GGA-PBEsol predicts that a substitutional Au impurity at the Cu site (AuCu) in Ag7Cu (space group Fm-3m) (1-in-4 replacement) has a density of states within about 0.4 eV of the Fermi energy of 0.273 states/eV per atom.
HSE predicts that HfCrSi (space group Pnma) has a density of states within about 0.4 eV of the Fermi energy of 0.319 states/eV per atom.
SevenNet-0 (machine-learned potential) gives the neutral O interstitial (O_i) in Ca2Ag3Ga4Al (space group P-4m2) (30-atom cell, chemical potentials of the pure elements) a formation energy of -2.99 eV.
HSE gives the neutral Mg vacancy (VMg) in Mg2Pt5Sb (space group Pbam) (32-atom cell, chemical potentials of the pure elements) (remark: doubtful: it includes the strain energy of another functional's geometry) a formation energy of 2.28 eV.